magnesium indium sulfide (I$\bar{4}$2m); r²SCAN; calculated band gap E$_{g}$: 2.20 eV
CuW$_{2}$CS$_{2}$ (P3m1), with the lattice vectors of Nb$_{2}$CuCS$_{2}$; HSE12s; mean density of states in a window of roughly ±0.2 eV centred on E$_{F}$: 0.330 states/eV per atom
Pt4Pb (I4/m); PET-MAD-S 1.6 (machine-learned potential) (remark: without LO-TO splitting); ω$_{max}$(Γ): 138 cm^-1
K3TlIn2I6 (Cm); SevenNet-l3i5 (machine-learned potential); VRH shear modulus G: 4.10 GPa; Hill-averaged Young's modulus: 11.09 GPa; maximum zone-centre vibrational frequency of the computational cell: 109.4 cm^-1; energy relative to the composition-weighted average of KTlI$_{2}$ and KInI$_{2}$ in their R3m forms: -0.698 meV per atom; VRH Poisson's ratio: 0.353; longitudinal wave speed c$_{L}$ in a polycrystal: 2.131 km s⁻¹
Al$_{9}$Nb$_{2}$Mo (Fmmm); r²SCAN; ρ(300 K): 75.7 μΩ cm
ordered Ta$_{0.75}$Nb$_{0.25}$W (Pmm2); PBEsol+DMFT; maximum dynamically screened moment of a d shell in the paramagnetic state: 0.046 μ_B; instantaneous d-shell moment (maximum over sites): 1.710 μ_B; mass enhancement m*/m: 1.009
BaAg3Pb (I4mm); WC; cell volume per atom: 26.3 Å³ per atom
MgGeZn$_{3}$O$_{5}$ (Imm2); DFT-LDA; E$_{form}$: -1.71 eV/atom
GaIrO$_{4}$ (Cmmm); r²SCAN; mean density of states in a window of roughly ±0.4 eV centred on E$_{F}$: 0.510 states/eV per atom
ordered AgBr$_{0.75}$Cl$_{0.25}$ (Amm2); GGA-PBEsol; E$_{form}$: -0.36 eV/atom
Ta$_{2}$AlLaO$_{8}$ (P2/m); HLE17; CBM effective mass: 1.91 m0
Rb$_{3}$SeO$_{4}$H (P$\bar{4}$3m), with the lattice vectors of Cs$_{3}$SeO$_{4}$H; revM06; calculated minimum vertical band gap: 6.036 eV